Calculated properties

crystal; symmetry; case; method; remark; effective mass of electrons [m_e]; measured
C3H9Br2ISe; C2/c; -; HSE; doubtful; 4.04; -
Tl2GeClBr3; Immm; -; rSCAN; -; 0.16; -
C14H4S12; P-1, #2; +1% uniaxial strain along [010]; r²SCAN+D3(BJ); -; 2.52; -
magnesium lanthanum zirconium oxide MgLa2ZrO6; R-3, #148; +1.5% biaxial strain in the (0001) plane; r²SCAN; doubtful; 2.12; -
Zn2SSe; Cm; -; GGA-PBEsol; -; 0.13; -
KInC2O6; R-3; -; mBEEF; doubtful; 1.01; -
SnZrGe2O8; P-42m, #111; -; TASK; -; 0.31; -
C26H18Se2; P-1, #2; at 1 GPa; DFT-LDA; doubtful; 7.50; -
TeO2 (tellurium(IV) oxide); Ima2, #46; +4.5% shear strain between [001] and [100]; r²SCAN; -; 0.56; -
Ag2S (silver(I) sulfide); Cmcm, #63; -; TASK; -; 0.29; Ag2S (β): electron mass 0.23 m_e
NaMgSbCl6; P312, #149; -; BLYP; -; 1.22; -
trigonal elemental selenium; -; -; r²SCAN+D3(BJ); doubtful: it relaxed to a cell whose proportions differ from the given one's by over 8%; 0.22; -